Calculated properties

| formula | system | method | remark | Cl 2p3/2 XPS peak position on a binding-energy scale zeroed at the adsorbate-free surface's vacuum level and calibrated with one measured line [eV] |
|---|---|---|---|---|
| bare a-InGaZnO4 | Cl atom (bonded to Al, and to Zn of the surface) of intact adsorbed AlCl3, adsorbed at a surface density of 0.86 × 10¹⁴ per cm² | r2SCAN ΔSCF on r2SCAN+rVV10 geometries | its lab check passed, but had no case like this; one small patch, and a learned potential made the glass | 204.58 |
| amorphous SiO2 with 4.1 OH groups/nm² | Cl atom (in Cl2HSi; bonded to Si; one of 2 alike) of the adsorbed product of the step O-H* + SiHCl3 → O-SiHCl2* + HCl, adsorbed at a surface density of 0.69 × 10¹⁴ per cm² | r2SCAN ΔSCF on r2SCAN+rVV10 geometries | its lab check passed, but had no case like this; one small patch, and a learned potential made the glass; the surface is metastable, as it has a lower form; the product may have lower forms | 206.16 |